Relaxed structures from a DFT study of C substituting for Si at the coincidence interface of tetragonal MoSi2(110) with bcc Ta(110)

They can include metastable forms and reference structures, such as a clean host or a free molecule. Learned potentials proposed many of the starting structures, and made any amorphous part.

A slab (CMo36Si71Ta56), relaxed in r2SCAN with the first 32 atoms held:
164
Lattice="-4.5389 7.8367 0 -9.0132 -7.8367 0 0 0 33.63" pbc="T T F"
Ta -7.262 -4.16 13.429
Ta -6.917 -1.425 13.429
Ta -9.532 -0.241 13.429
Ta -9.186 2.494 13.429
Ta -10.166 -5.785 13.518
Ta -9.808 -2.969 13.505
Ta -4.371 -2.615 13.505
Ta -12.436 -1.866 13.518
Ta -1.448 -0.833 13.539
Ta -4.013 0.201 13.518
Ta -12.078 0.949 13.505
Ta -6.64 1.304 13.505
Ta -3.718 3.086 13.539
Ta -6.283 4.119 13.518
Si -9.293 -4.246 15.746
Si -4.886 -1.339 15.746
Si -11.563 -0.327 15.746
Si -7.155 2.58 15.746
Si -7.067 -5.445 15.807
Si -4.843 -4.058 15.807
Mo -7.089 -2.792 15.85
Si -9.337 -1.526 15.807
Si -7.112 -0.139 15.807
Si -2.609 -0.108 15.824
Mo -9.359 1.126 15.85
Si -2.557 2.36 15.824
Si -4.878 3.811 15.824
Si -4.827 6.279 15.824
Mo -9.31 -6.771 15.909
Mo -11.58 -2.852 15.909
Mo -4.868 1.186 15.909
Mo -7.138 5.105 15.909
Ta -8.697 -5.038 6.499
Ta -5.798 -3.349 6.491
Ta -8.382 -2.234 6.491
Ta -2.897 -1.663 6.495
Ta -10.967 -1.12 6.499
Ta -5.483 -0.544 6.499
Ta -0.001 -0.001 6.495
Ta -8.067 0.569 6.491
Ta -2.583 1.127 6.505
Ta -10.652 1.685 6.491
Ta -5.166 2.255 6.495
Ta -7.752 3.374 6.498
Ta -2.27 3.917 6.495
Ta -4.853 5.045 6.505
Ta -10.147 -5.873 8.775
Ta -7.248 -4.19 8.76
Ta -9.834 -3.074 8.764
Ta -4.346 -2.509 8.764
Ta -12.416 -1.955 8.775
Ta -6.932 -1.393 8.76
Ta -1.449 -0.832 8.776
Ta -9.517 -0.272 8.76
Ta -4.033 0.29 8.775
Ta -12.103 0.844 8.764
Ta -6.615 1.41 8.764
Ta -9.202 2.526 8.76
Ta -3.718 3.086 8.776
Ta -6.303 4.209 8.775
Ta -8.708 -5.014 11.094
Ta -5.781 -3.348 11.097
Ta -8.399 -2.235 11.097
Ta -2.878 -1.686 11.132
Ta -10.978 -1.096 11.094
Ta -5.471 -0.569 11.094
Ta -0.019 0.021 11.132
Ta -8.05 0.57 11.097
Ta -2.583 1.127 11.113
Ta -10.668 1.683 11.097
Ta -5.147 2.232 11.132
Ta -7.741 3.349 11.094
Ta -2.288 3.94 11.132
Ta -4.853 5.045 11.113
Si -8.206 -6.077 18.087
Mo -10.462 -4.769 18.093
Mo -5.955 -4.751 18.062
Si -8.209 -3.463 18.062
Si -10.476 -2.158 18.087
Si -5.971 -2.12 18.063
Mo -12.731 -0.851 18.094
Mo -8.224 -0.832 18.062
Mo -3.719 -0.815 18.096
Si -10.478 0.455 18.063
Si -5.974 0.493 18.089
Si -1.453 0.475 18.099
Si -8.24 1.797 18.064
Si -3.716 1.777 18.101
Mo -5.989 3.103 18.096
Si -8.243 4.411 18.088
Si -3.723 4.394 18.099
Si -5.985 5.696 18.101
Si -7.071 -5.398 20.34
Si -9.351 -4.103 20.341
Si -4.839 -4.104 20.343
Mo -7.091 -2.79 20.337
Si -9.34 -1.478 20.341
Si -4.83 -1.48 20.349
Si -11.623 -0.186 20.347
Si -7.108 -0.186 20.345
Mo -9.359 1.125 20.339
Si -7.099 2.437 20.35
Si -2.578 2.438 20.35
Mo -9.337 -6.711 20.351
Mo -11.606 -2.793 20.352
Si -2.593 -0.187 20.354
Mo -4.847 1.127 20.359
Si -4.862 3.731 20.353
Mo -7.115 5.045 20.357
Si -4.848 6.357 20.353
Si -8.218 -6.062 22.609
Mo -10.471 -4.75 22.597
Mo -5.955 -4.75 22.595
Si -8.209 -3.438 22.599
Si -10.487 -2.142 22.607
Si -5.971 -2.143 22.609
Mo -12.746 -0.833 22.606
Mo -8.222 -0.83 22.607
Mo -3.709 -0.835 22.617
Si -10.482 0.477 22.605
Si -5.968 0.477 22.629
Si -1.444 0.478 22.612
Si -8.242 1.774 22.611
Si -3.721 1.776 22.622
Mo -5.981 3.087 22.617
Si -8.235 4.395 22.619
Si -3.716 4.399 22.61
Si -5.995 5.693 22.623
Mo -11.61 -2.79 24.842
Mo -7.095 -2.807 24.832
Mo -9.38 1.129 24.835
Mo -9.338 -6.71 24.853
Si -7.064 -5.395 24.881
Si -9.35 -4.101 24.864
Si -4.835 -4.103 24.892
Si -9.339 -1.473 24.88
Si -4.853 -1.477 24.901
Si -11.634 -0.189 24.886
Si -7.128 -0.195 24.935
Si -2.589 -0.187 24.89
Mo -4.832 1.133 24.863
Si -7.108 2.414 24.901
Si -2.556 2.454 24.868
Si -4.862 3.735 24.89
Mo -7.113 5.045 24.886
Si -4.849 6.355 24.909
Mo -10.419 -4.711 27.036
Mo -5.936 -4.744 27.034
Mo -12.74 -0.835 27.045
Mo -3.818 -0.709 27.023
Mo -5.925 2.928 27.022
Si -8.204 -6.055 27.106
Si -8.157 -3.446 27.099
Si -10.466 -2.127 27.082
Mo -8.281 -0.862 27.06
Si -10.488 0.511 27.098
Si -1.392 0.468 27.14
C -5.093 0.983 27.103
Si -8.271 1.725 27.15
Si -3.694 4.449 27.132
Si -6.022 -2.147 27.154
Si -3.489 1.908 27.162
Si -8.205 4.412 27.166
Si -6.068 5.648 27.211

A slab (CMo36Si71Ta56), relaxed in r2SCAN with the first 32 atoms held:
164
Lattice="-4.5389 7.8367 0 -9.0132 -7.8367 0 0 0 33.63" pbc="T T F"
Ta -7.262 -4.16 13.429
Ta -6.917 -1.425 13.429
Ta -9.532 -0.241 13.429
Ta -9.186 2.494 13.429
Ta -10.166 -5.785 13.518
Ta -9.808 -2.969 13.505
Ta -4.371 -2.615 13.505
Ta -12.436 -1.866 13.518
Ta -1.448 -0.833 13.539
Ta -4.013 0.201 13.518
Ta -12.078 0.949 13.505
Ta -6.64 1.304 13.505
Ta -3.718 3.086 13.539
Ta -6.283 4.119 13.518
Si -9.293 -4.246 15.746
Si -4.886 -1.339 15.746
Si -11.563 -0.327 15.746
Si -7.155 2.58 15.746
Si -7.067 -5.445 15.807
Si -4.843 -4.058 15.807
Mo -7.089 -2.792 15.85
Si -9.337 -1.526 15.807
Si -7.112 -0.139 15.807
Si -2.609 -0.108 15.824
Mo -9.359 1.126 15.85
Si -2.557 2.36 15.824
Si -4.878 3.811 15.824
Si -4.827 6.279 15.824
Mo -9.31 -6.771 15.909
Mo -11.58 -2.852 15.909
Mo -4.868 1.186 15.909
Mo -7.138 5.105 15.909
Ta -8.697 -5.039 6.498
Ta -5.798 -3.349 6.491
Ta -8.382 -2.234 6.491
Ta -2.897 -1.663 6.495
Ta -10.967 -1.12 6.498
Ta -5.483 -0.545 6.498
Ta -8.067 0.569 6.491
Ta -2.583 1.127 6.505
Ta -10.651 1.684 6.491
Ta -5.166 2.255 6.495
Ta -7.752 3.374 6.498
Ta -2.27 3.916 6.495
Ta -4.853 5.045 6.505
Ta -4.539 7.835 6.495
Ta -10.147 -5.874 8.774
Ta -7.247 -4.191 8.76
Ta -9.834 -3.075 8.763
Ta -4.346 -2.509 8.764
Ta -12.416 -1.955 8.774
Ta -6.932 -1.393 8.76
Ta -1.449 -0.833 8.776
Ta -9.517 -0.272 8.76
Ta -4.033 0.29 8.774
Ta -12.103 0.844 8.763
Ta -6.615 1.409 8.763
Ta -9.202 2.526 8.76
Ta -3.718 3.086 8.776
Ta -6.303 4.208 8.774
Ta -8.708 -5.014 11.094
Ta -5.781 -3.348 11.096
Ta -8.399 -2.236 11.096
Ta -2.878 -1.686 11.132
Ta -10.978 -1.096 11.094
Ta -5.471 -0.569 11.094
Ta -0.019 0.021 11.132
Ta -8.05 0.57 11.096
Ta -2.583 1.127 11.113
Ta -10.668 1.683 11.096
Ta -5.147 2.232 11.132
Ta -7.741 3.349 11.094
Ta -2.288 3.94 11.132
Ta -4.853 5.045 11.113
Si -8.205 -6.076 18.088
Mo -10.459 -4.767 18.093
Mo -5.955 -4.751 18.06
Si -8.208 -3.462 18.067
Si -10.474 -2.158 18.089
Si -5.97 -2.12 18.065
Mo -12.73 -0.85 18.093
Mo -8.224 -0.833 18.06
Mo -3.718 -0.816 18.092
Si -10.478 0.455 18.064
Si -5.973 0.492 18.09
Si -1.452 0.475 18.101
Si -8.24 1.798 18.064
Si -3.712 1.777 18.1
Mo -5.987 3.102 18.091
Si -8.243 4.411 18.089
Si -3.72 4.394 18.102
Si -5.982 5.695 18.101
Si -7.071 -5.394 20.342
Si -4.839 -4.103 20.343
Mo -7.09 -2.79 20.339
Si -9.34 -1.478 20.345
Si -11.621 -0.185 20.347
Si -7.108 -0.187 20.343
Mo -9.361 1.127 20.335
Mo -4.841 1.126 20.348
Si -7.095 2.438 20.348
Mo -7.113 5.043 20.348
Mo -9.334 -6.711 20.351
Si -9.35 -4.102 20.351
Mo -11.602 -2.792 20.354
Si -4.827 -1.481 20.353
Si -2.591 -0.188 20.355
Si -2.575 2.438 20.356
Si -4.857 3.73 20.351
Si -4.845 6.356 20.353
Si -8.218 -6.058 22.609
Mo -10.467 -4.746 22.605
Mo -5.958 -4.744 22.6
Si -8.208 -3.431 22.615
Si -10.483 -2.143 22.626
Si -5.966 -2.136 22.624
Mo -3.699 -0.85 22.602
Mo -12.739 -0.835 22.606
Mo -8.22 -0.825 22.607
Si -10.482 0.482 22.602
Si -5.954 0.477 22.6
Si -1.444 0.475 22.613
Si -8.242 1.774 22.601
Si -3.717 1.768 22.636
Mo -5.98 3.085 22.596
Si -8.23 4.394 22.612
Si -3.71 4.394 22.621
Si -5.987 5.686 22.617
Mo -9.334 -6.71 24.842
Mo -9.391 1.136 24.835
Mo -4.791 1.133 24.799
Si -7.088 -5.383 24.875
Si -9.355 -4.096 24.907
Si -4.851 -4.086 24.886
Mo -11.602 -2.78 24.875
Mo -7.1 -2.772 24.858
Si -9.328 -1.447 24.901
Si -11.633 -0.181 24.896
Si -7.074 -0.155 24.894
Si -2.587 -0.204 24.899
Si -7.085 2.402 24.859
Si -2.57 2.437 24.901
Si -4.866 3.698 24.896
Mo -7.099 5.017 24.852
Si -4.841 6.351 24.895
Si -4.821 -1.45 24.95
Mo -10.488 -4.732 27.049
Mo -6.038 -4.707 27.023
Si -8.265 -6.073 27.113
Si -10.493 -2.126 27.145
Mo -12.749 -0.857 27.052
Mo -3.608 -0.922 27.087
Mo -8.084 -0.612 27.075
Si -10.492 0.498 27.143
Si -1.424 0.495 27.101
Si -3.745 1.709 27.101
Si -8.46 1.927 27.109
Mo -6.075 2.879 27.062
Si -3.746 4.346 27.106
Si -8.24 4.402 27.126
Si -6.002 5.607 27.104
Si -8.202 -3.3 27.15
Si -5.952 -2.133 27.173
C -6.895 0.998 27.52

A slab (CMo36Si71Ta56), relaxed in r2SCAN with the first 32 atoms held:
164
Lattice="-4.5389 7.8367 0 -9.0132 -7.8367 0 0 0 33.63" pbc="T T F"
Ta -7.262 -4.16 13.429
Ta -6.917 -1.425 13.429
Ta -9.532 -0.241 13.429
Ta -9.186 2.494 13.429
Ta -10.166 -5.785 13.518
Ta -9.808 -2.969 13.505
Ta -4.371 -2.615 13.505
Ta -12.436 -1.866 13.518
Ta -1.448 -0.833 13.539
Ta -4.013 0.201 13.518
Ta -12.078 0.949 13.505
Ta -6.64 1.304 13.505
Ta -3.718 3.086 13.539
Ta -6.283 4.119 13.518
Si -9.293 -4.246 15.746
Si -4.886 -1.339 15.746
Si -11.563 -0.327 15.746
Si -7.155 2.58 15.746
Si -7.067 -5.445 15.807
Si -4.843 -4.058 15.807
Mo -7.089 -2.792 15.85
Si -9.337 -1.526 15.807
Si -7.112 -0.139 15.807
Si -2.609 -0.108 15.824
Mo -9.359 1.126 15.85
Si -2.557 2.36 15.824
Si -4.878 3.811 15.824
Si -4.827 6.279 15.824
Mo -9.31 -6.771 15.909
Mo -11.58 -2.852 15.909
Mo -4.868 1.186 15.909
Mo -7.138 5.105 15.909
Ta -8.697 -5.039 6.498
Ta -5.798 -3.35 6.491
Ta -8.382 -2.234 6.491
Ta -2.897 -1.663 6.495
Ta -10.967 -1.121 6.498
Ta -5.483 -0.545 6.498
Ta -8.067 0.569 6.491
Ta -2.583 1.127 6.505
Ta -10.651 1.684 6.491
Ta -5.166 2.255 6.495
Ta -7.752 3.373 6.498
Ta -2.27 3.916 6.495
Ta -4.853 5.045 6.505
Ta -4.539 7.835 6.495
Ta -10.147 -5.874 8.775
Ta -7.248 -4.191 8.76
Ta -9.834 -3.075 8.764
Ta -4.346 -2.509 8.764
Ta -12.416 -1.955 8.775
Ta -6.932 -1.393 8.76
Ta -1.449 -0.833 8.776
Ta -9.517 -0.272 8.76
Ta -4.033 0.29 8.775
Ta -12.103 0.844 8.764
Ta -6.615 1.409 8.764
Ta -9.202 2.525 8.76
Ta -3.718 3.086 8.776
Ta -6.303 4.208 8.775
Ta -8.708 -5.014 11.094
Ta -5.781 -3.348 11.097
Ta -8.399 -2.236 11.096
Ta -2.878 -1.687 11.132
Ta -10.978 -1.096 11.094
Ta -5.471 -0.569 11.094
Ta -0.019 0.021 11.132
Ta -8.051 0.57 11.097
Ta -2.583 1.127 11.113
Ta -10.668 1.683 11.096
Ta -5.147 2.232 11.132
Ta -7.741 3.349 11.094
Ta -2.288 3.94 11.132
Ta -4.853 5.045 11.113
Si -8.204 -6.074 18.084
Mo -10.46 -4.768 18.093
Mo -5.954 -4.749 18.062
Si -8.205 -3.46 18.068
Si -10.474 -2.157 18.086
Si -5.971 -2.12 18.068
Mo -12.73 -0.849 18.093
Mo -8.223 -0.832 18.063
Mo -3.72 -0.815 18.099
Si -10.477 0.456 18.063
Si -5.974 0.492 18.089
Si -1.453 0.476 18.097
Si -8.24 1.798 18.064
Si -3.715 1.778 18.098
Mo -5.989 3.104 18.099
Si -8.245 4.413 18.089
Si -3.721 4.394 18.098
Si -5.985 5.697 18.098
Mo -9.334 -6.709 20.348
Si -7.069 -5.395 20.341
Si -9.348 -4.099 20.345
Si -4.84 -4.101 20.348
Mo -11.604 -2.791 20.348
Si -9.34 -1.478 20.343
Si -11.617 -0.183 20.343
Si -7.107 -0.187 20.348
Si -2.591 -0.185 20.345
Mo -9.358 1.128 20.336
Si -7.1 2.438 20.348
Si -2.576 2.443 20.344
Si -4.861 3.733 20.35
Si -4.842 6.358 20.345
Mo -7.086 -2.789 20.351
Si -4.833 -1.482 20.362
Mo -4.839 1.119 20.359
Mo -7.119 5.056 20.359
Si -8.21 -6.055 22.606
Mo -10.473 -4.753 22.596
Mo -5.959 -4.755 22.597
Si -8.211 -3.438 22.613
Si -10.485 -2.143 22.608
Mo -12.741 -0.827 22.597
Mo -8.231 -0.832 22.596
Si -10.476 0.48 22.609
Si -5.975 0.476 22.618
Si -1.428 0.49 22.578
Si -8.242 1.775 22.613
Si -3.724 1.789 22.602
Mo -5.977 3.088 22.598
Si -8.242 4.39 22.618
Si -3.709 4.399 22.606
Si -5.982 5.687 22.602
Si -5.975 -2.144 22.687
Mo -3.716 -0.836 22.683
Mo -9.322 -6.705 24.846
Mo -11.609 -2.786 24.838
C -4.144 -1.08 24.846
Si -2.447 -0.103 24.817
Mo -4.843 1.133 24.827
Mo -7.108 5.043 24.828
Si -7.062 -5.397 24.891
Si -9.356 -4.099 24.894
Si -4.866 -4.061 24.896
Mo -7.162 -2.831 24.871
Si -9.344 -1.473 24.889
Si -11.626 -0.19 24.89
Si -7.087 -0.231 24.896
Mo -9.355 1.129 24.851
Si -7.091 2.442 24.887
Si -2.581 2.464 24.888
Si -4.857 3.736 24.879
Si -4.831 6.342 24.888
Mo -3.76 -0.86 26.794
Mo -10.488 -4.764 27.042
Mo -5.962 -4.768 27.05
Mo -12.757 -0.834 27.036
Mo -5.972 3.089 27.025
Si -8.234 -6.081 27.117
Si -8.216 -3.433 27.147
Si -10.518 -2.165 27.115
Si -6.026 -2.183 27.107
Mo -8.247 -0.83 27.05
Si -10.474 0.488 27.129
Si -5.956 0.499 27.105
Si -1.454 0.477 27.137
Si -3.757 1.725 27.125
Si -8.256 1.761 27.125
Si -8.215 4.403 27.107
Si -3.707 4.413 27.109
Si -6.05 5.681 27.126
